BaSrTiHfO6 in I-4, +2% biaxial strain in the (110) plane, other dimensions held by HSE06 → calculated energy band gap 3.95 eV
TiSSe in P-6m2 by optB88-vdW → calculated energy band gap 0.00 eV
D022 Mn₃Ga by r²SCAN → calculated energy band gap 0.00 eV; vs measured: band gap 0 eV (tetragonal DO22, a metal, no gap)
perovskite-type RbNbO3 in Amm2, +1.2% uniaxial strain along [001] by r²SCAN → calculated energy band gap 2.69 eV
SnCdS₂ in P4/mmm, +1% uniaxial deformation along [100] by MS2 → calculated energy band gap 0.00 eV
Y₃Si₆N₁₁ in P4bm, P = 12 GPa by TPSS → calculated energy band gap 3.07 eV
ordered Si₀.₅Ge₂.₅N₄ in Pm, under biaxial strain of -0.8% in the (001) plane by HSE06@PBE → calculated energy band gap 4.12 eV
K₂Zn₃P₂I₂ in Ima2 by PBEsol → calculated energy band gap 2.18 eV
TiNbSi₄ in F222 by PW91 → calculated energy band gap 0.00 eV
ZrPtS₄, two-dimensional structure, +1.6% uniaxial strain along the shortest lattice vector by PBE → calculated energy band gap 0.83 eV
θ-TaN in P6̄m2, under biaxial strain of +2.4% in the (0001) plane by WC+SOC → calculated energy band gap 0.00 eV; vs measured: unstrained TaN (ε, hexagonal, P-62m): band gap 0 eV (a metal, no gap)
ordered Cs₀.₅Rb₀.₅Cl in P4/mmm by PBEsol → calculated energy band gap 4.91 eV
CuAu-I-type GaAs₀.₅Sb₀.₅ by HSE06 → calculated energy band gap 0.46 eV; vs measured: GaAs0.5Sb0.5 (alloy, F-43m): band gap 0.81 eV
VPtSi in P6̄2m by vdW-DF-C09 (remark: not the ground state) → calculated energy band gap 0.00 eV
PbSnSe₂ in Pmm2 by PBE → calculated energy band gap 0.00 eV
SnGeSi₄O₁₂ in C2, P = 4 GPa by GLLB-SC → calculated energy band gap 6.84 eV
ordered Hf₀.₅Ti₀.₅VO₄ in C222, under biaxial strain of -1.5% in the (010) plane by PBE → calculated energy band gap 0.00 eV
ordered Ge₀.₂₅Si₀.₇₅ in P2₁/m by SCAN → calculated energy band gap 0.54 eV
TiVO4 in I-4m2, +2% biaxial strain in the (110) plane, other dimensions held by PBEsol+U → calculated energy band gap 0.00 eV
ordered Ba₀.₅Sr₀.₅HfO₃ in P4/mmm, lattice fixed to that of BaSrTi₂O₆ by LDA → calculated energy band gap 3.67 eV
ordered MoS₀.₅SeTe₀.₅ in P3m1, P3m1-ordered, unlike-pair fraction 4% by HSE03 → calculated energy band gap 0.46 eV
cubic Rb₂Se, P = 1 GPa by HSE06@PBE → calculated energy band gap 2.76 eV
PtO2, sheet by HSE06@PBE → calculated energy band gap 3.27 eV
ordered Sn₀.₄Ge₀.₃Si₀.₃ in R3m, strained +5.4% in shear between [112̄0] and [0001] by PBE → calculated energy band gap 0.00 eV